Calculated properties

| Compound | System | Method | Remark | NQCC C_Q for Ga-71 [MHz] | Electric-field-gradient (EFG) asymmetry η |
|---|---|---|---|---|---|
| low-density amorphous InGaZnO₄ (5.53 g/cm³) | Ga atom (bonded to 4 O at 1.82 to 1.87 Å) (the highest in coupling of 3 such), defect-free, quenched sample 1 | r²SCAN | such values missed their lab check; a learned potential made the glass | 17.1 | 0.61 |